Simulation summary

Compound; Symmetry; Theory; Result
Co2N; P-31m; DFT-r2SCAN; "average volume of cobalt atoms by Bader partitioning 9.6 Å^3; average volume of nitrogen atoms by Bader partitioning 7.8 Å^3"
Sc3AgN; I4/mcm; DFT-r2SCAN; "average volume of scandium atoms by Bader partitioning 11.8 Å^3; average volume of silver atoms by Bader partitioning 35.7 Å^3; average volume of nitrogen atoms by Bader partitioning 14.8 Å^3"
Rb2HfSi2O7; P21/m; DFT-r2SCAN; "average volume of rubidium atoms by Bader partitioning 23.8 Å^3; average volume of hafnium atoms by Bader partitioning 9.9 Å^3; average volume of silicon atoms by Bader partitioning 2.8 Å^3; average volume of oxygen atoms by Bader partitioning 15.9 Å^3"
Sc3RhPt2; Cmmm; DFT-r2SCAN; "average volume of scandium atoms by Bader partitioning 10.1 Å^3; average volume of rhodium atoms by Bader partitioning 23.2 Å^3; average volume of platinum atoms by Bader partitioning 25.3 Å^3"
RbGd(SO4)2·H2O; P21/c; DFT-r2SCAN; "average volume of rubidium atoms by Bader partitioning 25.9 Å^3; average volume of gadolinium atoms by Bader partitioning 14.1 Å^3; average volume of hydrogen atoms by Bader partitioning 2.1 Å^3; average volume of sulfur atoms by Bader partitioning 3.4 Å^3; average volume of oxygen atoms by Bader partitioning 15.7 Å^3"
Hf2ZrCu; P4/mmm; DFT-r2SCAN; "average volume of hafnium atoms by Bader partitioning 20.3 Å^3; average volume of zirconium atoms by Bader partitioning 19.3 Å^3; average volume of copper atoms by Bader partitioning 18.9 Å^3"
UCm3O7; Cmcm; r2SCAN+U; "average volume of uranium atoms by Bader partitioning 15.8 Å^3; mean atomic basin volume of curium from Bader analysis 17.5 Å^3; average volume of oxygen atoms by Bader partitioning 14.2 Å^3"
LuCuSn; P63/mmc; DFT-r2SCAN; "average volume of lutetium atoms by Bader partitioning 15.8 Å^3; average volume of copper atoms by Bader partitioning 17.6 Å^3; average volume of tin atoms by Bader partitioning 28.1 Å^3"
CaY2Ag3; P4/mmm; DFT-r2SCAN; "average volume of calcium atoms by Bader partitioning 15.3 Å^3; average volume of yttrium atoms by Bader partitioning 17.1 Å^3; average volume of silver atoms by Bader partitioning 32.0 Å^3"
Ga3Sn; I4/mmm; DFT-r2SCAN; "average volume of gallium atoms by Bader partitioning 19.6 Å^3; average volume of tin atoms by Bader partitioning 23.9 Å^3"
NaLi2CoH6; P-3m1; DFT-r2SCAN; "average volume of sodium atoms by Bader partitioning 11.1 Å^3; average volume of lithium atoms by Bader partitioning 3.8 Å^3; average volume of cobalt atoms by Bader partitioning 12.1 Å^3; average volume of hydrogen atoms by Bader partitioning 10.8 Å^3"
Sr2YS3; Fddd; r2SCAN+rVV10; "average volume of strontium atoms by Bader partitioning 18.4 Å^3; average volume of yttrium atoms by Bader partitioning 15.6 Å^3; average volume of sulfur atoms by Bader partitioning 31.6 Å^3"